Computed values

Within r²SCAN, a Ga atom (bonded to 5 O; 3.93 Å from the defect) at interstitial H (charge -1; as a hydroxyl; nearest metals Ga at 2.5 Å, Ga at 2.5 Å, Ga at 2.7 Å, Ga at 3.2 Å and Ga at 3.2 Å) in a-Ga2O3 (remark: such values missed their lab check; a learned potential made the glass; metals trap two of the electrons) is found to have a quadrupole interaction constant C_Q of the ⁷¹Ga nucleus of 9.8 MHz and an EFG asymmetry parameter η of 0.48.
Within r2SCAN molecular dynamics, the recoil ejection of SiCl(NH2) from the surface of a-Si3N4 with NH2 and NH (reconstructed) + 3.4 HCl nm⁻² (single trajectory, recoil energy 17.62 eV, whole SiCl(NH2) group kicked along the outward surface normal, 2 Si–N bonds to the surface, group's Si atom 1.89 Å below the topmost atom, 1.16 nm² cell, 0 K) (remark: a learned potential made the glass) is found to have a SiCl(NH2) height at 92.47 fs relative to its initial position of 3.54 angstrom, a SiCl(NH2) height at 110.47 fs relative to its initial position of 4.04 angstrom and a SiCl(NH2) height at 127.6 fs relative to its initial position of 4.51 angstrom.
Within PBEsol on HSE06 geometries, Zr replacing Al adjacent to Zr replacing Al in aluminum nitride (charge +1, spin 1/2, about Cs symmetry, nucleus: Al with 4 N at 1.88 to 1.89 Å, 3.19 Å from the atom with the most spin, mean of 2 alike) (remark: the isotropic part lacks core polarization) is found to have an a_iso(²⁷Al) of 12.9 MHz and a ²⁷Al dipolar hyperfine coupling b (A_∥ = a_iso + 2b) of 0.61 MHz.
The etch step (*O)SiCl3 + HCl(g) + H2O(g) → *OH + H2O(g) + SiCl4(g) (HCl breaking the last Si-O back bond, with H2O as the proton's relay; once the site has reacted with 2 HCl) on α-cristobalite SiO2(101) with 4.9 single silanols per nm² (1.63 nm² cell) was studied in HSE06-D3(BJ)//r2SCAN+rVV10 with a ωB97M-V cluster correction (remark: not checked against measurements; a proton is already shared or passed in the adsorbed state; other bonds change too), where its ΔE_ads of the co-adsorbed reactant pair (negative if favorable) equals -1.17 eV.
the reaction Co(tmeda)Cl2* → Co(CH3N(CH2)CH2CH2N(CH3)CH3)Cl2* + H* on Co/Si-terminated CoSi(100) precovered with 2.6 N(CH3)2 per nm² (1.56 nm² cell, tmeda: tetramethylethylenediamine) was studied in r2SCAN+rVV10//rev-vdW-DF2 (remark: the same calculation in rev-vdW-DF2 missed its lab check on clean surfaces' barriers; the energy of spin polarization is rev-vdW-DF2's; an adsorbed state may be short-lived; the barrier may be far too high, as the path may not begin at the reactant's lowest pose; the slab's lower magnetic state isn't used), where its transition-state energy relative to the adsorbed reactant equals 1.47 eV.
Within DD-r2SCAN, an interstitial H atom adjacent to Mg replacing Hf in HZO (Pc) (overall spin moment 0 μB when the defect charge is +1, 1 μB when it is 0) (remark: one charge is never the lowest (negative U); one vibration describes it poorly; from an extrapolated curve; such barriers missed their lab check, and real ones can be far lower) is found to have a classical activation energy for electron capture at charge +1, from the CC diagram of 0.00 eV and a nonradiative electron capture barrier in the Marcus approximation, charge state +1 before capture of 0.02 eV.
Within HSE06, Hf on Zr's site next to La on Zr's site in monoclinic ZrO2 (P21/c) (charge 0, spin 1/2, about C1 symmetry, nucleus: O with 1 O at 2.11 Å, 3 Zr at 2.21 to 2.25 Å and 1 Hf at 2.50 Å, 2.11 Å from the atom with the most spin) (remark: a lower, rearranged state exists) is found to have a p-orbital spin population in the atom's PAW sphere of 0.403 electrons.
Within r2SCAN+rVV10, the reaction C2H5* + H* → C2H6(g) (recombinative desorption) at two bonded surface atoms (Ga-C2H5 and Sb-H) on otherwise adsorbate-free GaSb(110) surface (1.58 nm² surface cell) (remark: not checked against measurements) is found to have a reaction energy including product desorption of -0.32 eV, an E_rxn, adsorbed final state, no desorption of -0.57 eV and a desorption energy of the gaseous product of 0.25 eV.
An interstitial Ag atom in LiNbO3-type lithium tantalate was studied in HSE06 (remark: a lower state may be missing; a less sure level; a charge may not be stable; the guest may have taken a host atom's site; this method missed its lab check on levels), where its zero-phonon line (ZPL) for electron capture at q = +2 equals 3.82 eV, its lattice reorganization energy λ (e⁻ capture, initial q = +2) equals 1.41 eV, its average phonon energy ⟨ħω⟩ for electron trapping at a defect of charge +2 equals 57 meV, its Huang–Rhys factor S (lower bound, electron capture, q = +2) equals 24.6, its classical ΔE_b for nonradiative electron capture at charge +2 equals 1.04 eV and its luminescence peak if a centre of charge +2 captures an electron radiatively equals 2.42 eV.
Ga replacing C in 4H-silicon carbide (4H polytype, C(h) site, neutral charge state, 1 unpaired electron, defect concentration 1×10²⁰ cm⁻³) was studied in HSE06 (partly with r2SCAN force constants) + T-matrix and Boltzmann transport (remark: the same calculation in r2SCAN missed its lab check; leaves out scattering by the defect's spin or reorientation; rough, as its electronic state depends on the k-points), where its mean phonon-defect scattering rate at 2 THz (mass perturbation only) equals 0.34 ns⁻¹, its mean phonon-defect scattering rate at 3 THz (mass perturbation only) equals 2.1 ns⁻¹, its mean phonon-defect scattering rate at 4 THz (mass perturbation only) equals 9.7 ns⁻¹, its mean phonon-defect scattering rate at 6 THz (mass perturbation only) equals 150 ns⁻¹, its mean phonon-defect scattering rate at 8 THz (mass perturbation only) equals 120 ns⁻¹ and its mean phonon-defect scattering rate at 12 THz (mass perturbation only) equals 59 ns⁻¹.
Within r²SCAN, an O atom (neighbours Ga at 1.87 Å (which has 4 O), In at 2.09 Å (4 O), In at 2.15 Å (5 O); 2.56 Å from the defect) at an O vacancy with one H 3.0 Å away (charge 0; as H on metal; the missing O was bonded to 2 In, 1 Ga and 1 Zn; the metals nearest to the vacant site are In at 1.9 Å, In at 2.0 Å, In at 2.6 Å, In at 2.9 Å and In at 3.4 Å) in amorphous In-Ga-Zn oxide (In:Ga:Zn = 2:3:1) (remark: a learned potential made the glass; the structure isn't a minimum in HSE06; this form is never the stable one in HSE06) is found to have a local s spin magnetization inside the PAW sphere of 0.007 electrons and a p-orbital spin population in the atom's PAW sphere of 0.072 electrons.
the reaction HCOOH* → HCO* + OH* on Ir(111) precovered with 2.5 Me-amd per nm² (1.61 nm² cell, Me-amd: N,N'-dimethylacetamidinate) was studied in harmonic transition-state theory on rev-vdW-DF2 (remark: this method missed its lab check on clean surfaces' barriers), where its log₁₀ of the forward rate constant k_f (s⁻¹) at 200 °C equals 6.2, its log₁₀ of the forward rate constant k_f (s⁻¹) at 300 °C equals 6.9, its log₁₀ of the forward rate constant k_f (s⁻¹) at 400 °C equals 7.4 and its log10(k_rev/s⁻¹) at 300 °C, per site at unit coverages equals 9.6.
Within LAK on r2SCAN geometries, a Zn atom (bonded to 4 O; 2.52 Å from the defect) at interstitial H (charge -1; as a hydroxyl; nearest metals Zn at 2.5 Å, Zn at 2.5 Å, Zn at 2.5 Å, Zn at 2.6 Å and Zn at 3.1 Å) in non-crystalline In-Zn oxide of metal composition In:Zn = 1:5 (remark: such values missed their lab check; a learned potential made the glass; it may ionize in a larger cell; metals trap two of the electrons, and in HSE06 such forms are almost never as stable as charge +1) is found to have a QCC C_Q for Zn-67 of -20.3 MHz.
Ti replacing Ga in luzonite Ga3AlAs4 (ordered phase of the alloy) was studied in DD-RSH-CAM (remark: this method missed its lab check on levels), where its ZPL (h⁺ capture at q = -1) equals 1.28 eV, its structural relaxation energy after a defect of charge -1 captures a hole equals 0.12 eV, its mean phonon energy ħω for hole capture at q = -1 equals 30 meV, its lower bound on the HR factor for hole capture at charge -1 equals 4.0, its classical energy barrier for hole capture by multiphonon emission at charge -1 equals 2.79 eV and its luminescence peak if a centre of charge -1 captures a hole radiatively equals 1.16 eV.
Within rev-vdW-DF2, the N-transfer step from adsorbed HCN to the Pt(111) surface, HCN* → CH* + N* is found to have a d_TS(C-N), breaking bond of 1.80 angstrom, a modulus of the imaginary harmonic frequency of the transition structure on a rigid slab of 389 cm⁻¹, a q_Bader(ads) at the TS of -0.61 e and a ΔE_ZPE‡ for the forward reaction of -0.06 eV.
Within LAK on r2SCAN geometries, tantalum-doped β-Ga2O3 (C2/m) at a doping level of 9.5×10²⁰ cm⁻³ (2.5% of the gallium sites) (periodic supercell, dopant charge state q = 0, site next to 6 O, undoped r2SCAN cell parameters, site point group m, SOC not included) (remark: not checked against measurements) is found to have a VBM energy of the doped crystal relative to the pristine VBM, after alignment at the host cores of -0.045 eV, a remaining spectral weight at the top of the valence band of 96 %, a Ta contribution to the valence band maximum of 0.0 %, a difference in valence band edge energy between spin channels (minority minus majority) of 0.001 eV, a doping-induced conduction band edge shift (aligned at the host cores) of -0.025 eV and a spectral weight retained by the conduction band edge of 59 %.
A Si atom (bonded to 2 N at 1.81 to 1.85 Å and 2 Si at 2.25 to 2.32 Å; 1.1 Å from the defect's centre; 3.7 Å into the amorphous Si3N4 from the interface at the N face (000-1) of Al0.25Ga0.75N) at an N vacancy (charge -1; 3.7 Å into the amorphous Si3N4 from the interface at the N face (000-1) of Al0.25Ga0.75N) in a stack of Si3N4/Al0.25Ga0.75N system (polar Al0.25Ga0.75N orientations) was studied in HSE06 ΔSCF (remark: atoms' shifts narrowly missed their lab check; one small model of the interface; the frozen core made Si's shifts 12% too large in test molecules), where its Si 2p chemical shift relative to the same atom in the absence of the defect equals -1.72 eV.
Within r²SCAN, Nb diffusion along the coincidence interface of Cu(111) with β-Si3N4(0001) (commensurate 9:1 interface supercell, rotated 0°, Si3N4 strained -0.3%/-0.3%) (remark: this method missed its lab check; an idealized interface; may depend on the cell's width) is found to have an activation energy in the easiest direction minus the bulk value of -0.21 eV and a lowest grain-boundary diffusion activation energy relative to bulk, including the segregation energy of -0.95 eV.
An N atom (bonded to 2 C and Hf, and to Hf of the surface) of intact adsorbed Hf(NMe2)4 on aminated m-HfO2(001) surface with bridging NH2 and bridging OH coverages of 3.8 and 3.8 nm⁻², respectively (surface coverage 0.95 nm⁻²) was studied in PBEsol ΔSCF on r2SCAN+rVV10 geometries (remark: not checked against measurements; the surface is metastable, as it has a lower form; at best metastable, as a reacted form is lower), where its N 1s ΔBE (ref.: N bound to 2 C and 1 Hf in gaseous Hf[N(CH3)2]4) equals -1.16 eV.
the reaction Rh(cod)(Cp)* → Rh(cod)* + (Cp)* on Rh(211) precovered with 11.2 H per nm² (1.78 nm² cell, cod: 1,5-cyclooctadiene) was studied in harmonic transition-state theory on optB88-vdW//rev-vdW-DF2 (remark: the same calculation in rev-vdW-DF2 missed its lab check on clean surfaces' barriers; the barrier may be too high, as the path starts above the reactants' lowest state; may be too fast, as any rise to the separated fragments isn't counted), where its log10(s_r) at 300 °C, with s_r the reactive sticking coefficient without blocking by the layer equals 0.0.
H2O adsorbed on the (0001) surface of Ru precovered with 3.1 Me-amd per nm² (1.59 nm² cell, Me-amd: N,N'-dimethylacetamidinate) was studied in rev-vdW-DF2, where its net QTAIM charge on the adsorbate equals -0.04 e, its work function change upon adsorption, ΔΦ equals -0.02 eV and its highest harmonic vibrational frequency of the adsorbate equals 3244 cm⁻¹.
Within r²SCAN, Hf impurity in diniobium nitride (P-31m) (chemical potentials bounded by the elemental phases or spontaneous vacancy formation, competing compounds not considered) (remark: this method missed its lab check) is found to have an activation energy for Nb-vacancy-mediated diffusion at equilibrium under Nb-rich conditions, referenced to the most stable site of 6.06 eV and an activation energy for Nb-vacancy-mediated diffusion at equilibrium under N-rich conditions, referenced to the most stable site of 4.48 eV.
Within B2GP-PLYP-D3(BJ)//ωB97X-D3(BJ), the gas-phase dissociative ionization e⁻ + VCl3(NHtBu) → VCl2(NHtBu)⁺ + Cl + 2 e⁻ (remark: not checked against measurements; spin-contaminated) is found to have a thermochemical threshold E_th(0 K) of 11.19 eV.
an unsupported (100) slab of rutile GeO2 (space group P42/mnm) containing 6 cation layers (2×2 supercell, 3 H2O adsorbed on each surface per 51 Å² cell) was studied in r2SCAN+rVV10 (remark: not checked against measurements), where its energy relative to bulk rutile (P42/mnm) and isolated H2O at 0 K equals 58.9 meV per cation.
B on Ga's site next to Sc on Ga's site in wurtzite GaN (P63mc) (charge +1, spin 1/2, about Cs symmetry, nucleus: Sc with 4 N at 2.05 to 2.16 Å, part of the defect, 3.17 Å from the atom with the most spin) was studied in HSE06 (remark: transition-metal guests' couplings missed their lab check), where its smallest-magnitude principal value of the ⁴⁵Sc hyperfine tensor equals -0.04 MHz, its ⁴⁵Sc A-tensor principal component of intermediate magnitude equals -1.07 MHz, its ⁴⁵Sc A-tensor principal component of largest magnitude equals -1.46 MHz and its core-polarization contribution to the ⁴⁵Sc isotropic hyperfine coupling constant equals 0.08 MHz.
A1 (fcc) Cu as an ideal crystal (normal tension on (410) at 0 K, lateral lattice clamped, no shear, smallest repeating cell (slip-free)) was studied in PBEsol (remark: not checked against measurements), where its theoretical tensile strength from the maximum of the normal stress–strain curve equals 26.0 GPa.
bulk GaSb (F-43m) in which Cd substitutes for 6.25% of the Ga (N_Cd = 1.1×10²¹ cm⁻³) (periodic doping, neutral charge state, lattice vectors held at pristine r2SCAN+rVV10 values, SOC off) was studied in HSE06 on r2SCAN geometries (remark: not checked against measurements), where its VBM energy of the doped crystal relative to the pristine VBM, after alignment at the host cores equals 0.149 eV, its remaining spectral weight at the top of the valence band equals 96 %, its Cd contribution to the valence band maximum equals 2.5 %, its doping-induced conduction band edge shift (aligned at the host cores) equals 0.109 eV, its spectral weight retained by the conduction band edge equals 89 % and its percentage contribution of cadmium to the conduction band minimum (CBM) equals 0.7 %.
one W interstitial in porous carbon-doped oxide (SiCOH) with a methyl-to-Si ratio of 2/3 (charge state q = 0, lowest-energy site per supercell, averaged over supercells) was studied in r²SCAN (remark: the glass is a bond-switching model), where its Bader charge of W equals 1.76 e and its total magnetisation equals 0.7 Bohr magnetons.
the vapor-phase exchange reaction of VCl4 with SiH3N(CH3)2 yielding V(N(CH3)2)Cl3 and SiH3Cl was studied in ωB97X-D3(BJ), where its entropy change from separated reactants to the transition state on the doublet potential energy surface at 298 K and 1 bar equals -195.7 J/(mol K) and its ΔZPVE from the separated reactants to the doublet TS equals 8.5 kJ mol⁻¹.
A surface Zn atom (bonded to 3 O, and to O of the adsorbate; 1.3 Å below the adsorbate-free surface's top heavy atom) beside intact adsorbed H2O on hydroxylated (0001) surface of wurtzite ZnO with 5.6 bridging OH groups per nm² (surface coverage 0.92 nm⁻²) was studied in r2SCAN on r2SCAN+rVV10 geometries (remark: the slab has an unscreened polarization field; a bond of the surface opens), where its ground-state QTAIM charge of Zn equals 1.29 e and its Bader charge on Zn in the core-hole state, including the charge of the hole equals 1.88 e.
Within r2SCAN on r2SCAN+rVV10 geometries, a Si atom (bonded to 3 H and N, and to O of the surface) of intact adsorbed SiH3(NMe2) on clean MgO(100) surface (surface coverage 0.71 nm⁻²) is found to have a ground-state QTAIM charge of Si of 2.87 e, a Bader charge on Si in the core-hole state, including the charge of the hole of 2.29 e and a number of electrons gained by the adsorbate on core-hole formation from Bader analysis, which overestimates the charge transfer of 0.29.
Within r²SCAN, an In atom (bonded to 6 O; 2.52 Å from the defect) at an O vacancy holding two H (charge +2; as one H on metal and a hydroxyl; the missing O was bonded to 2 In and 2 Ga; nearest metals Ga at 2.0 Å, In at 2.3 Å, Ga at 2.3 Å, In at 3.0 Å and In at 3.3 Å) in non-crystalline In-Ga oxide of metal composition In:Ga = 1:1 (remark: such values missed their lab check, which had only other elements; a learned potential made the glass) is found to have a ¹¹⁵In quadrupole coupling C_Q (eQV_zz/h) of 108 MHz and an EFG asymmetry parameter η of 0.72.